Calculated properties

When Sn_{Sb} (site 2 of 3) in SbS (P-3m1) (1 in 24) is calculated with MACE-MPA-0+D3(BJ) (machine-learned potential), the substitution energy is -0.6 eV. When a neutral Sr vacancy in SrRuZnP (P4/nmm) (32-atom cell) is calculated with r2SCAN meta-GGA, the density of states within about 0.4 eV of the Fermi level is 0.435 states/eV per atom.